Computed values

clean Ir(100) surface after uptake of 27.2 F atoms/nm², removal of one surface atom as IrF4(g), 1.18 nm² cell
functional: rev-vdW-DF2//r²SCAN+rVV10
remark: not checked against measurements; a rebuilt layer, which a real surface needn't reach; an upper bound
energy cost of removal at the easiest site found, with any ligands abstracted from the surface: 1.26 eV

initially bare 4H-SiC(11-20), after adsorbing 18.6 F per nm², removal of one surface atom as SiF3(g), 1.07 nm² cell
functional: RPBE//r²SCAN+rVV10
remark: not checked against measurements; a rebuilt layer, which a real surface needn't reach; an upper bound
energy cost of removal at the easiest site found, with any ligands abstracted from the surface: 2.46 eV

Si(110), with one H on each top Si atom, after replacing 4.8 H per nm² by I, removal of one surface atom as SiI4(g), 1.25 nm² cell
functional: rev-vdW-DF2//r²SCAN+rVV10
remark: not checked against measurements; an upper bound
energy cost of removal at the easiest site found, with any ligands abstracted from the surface: 5.62 eV

Ge(100)-(2×1) whose dimer atoms each bear one H, after 6.3 O per nm² have adsorbed, removal of one surface atom as GeO(g), 1.28 nm² cell
functional: HSE06//r²SCAN+rVV10
remark: not checked against measurements; a rebuilt layer, which a real surface needn't reach; an upper bound
energy cost of removal at the easiest site found, with any ligands abstracted from the surface: 3.77 eV

hydroxylated tetragonal SrTiO<sub>3</sub>(001) surface with SrO termination in reconstructed form, carrying OH that bridge two Sr and lattice OH, after 5.0 OH per nm² were exchanged for Cl, removal of one surface atom as SrCl2(g), 1.21 nm² cell
functional: rev-vdW-DF2//r²SCAN+rVV10
remark: not checked against measurements; a rebuilt layer, which a real surface needn't reach; an upper bound
energy cost of removal at the easiest site found, with any ligands abstracted from the surface: 3.67 eV

clean Nb(110) surface after uptake of 19.6 O atoms/nm², removal of one surface atom as NbO2(g), 0.92 nm² cell
functional: r²SCAN+rVV10
remark: not checked against measurements; a rebuilt layer, which a real surface needn't reach; an upper bound
energy cost of removal at the easiest site found, with any ligands abstracted from the surface: 10.19 eV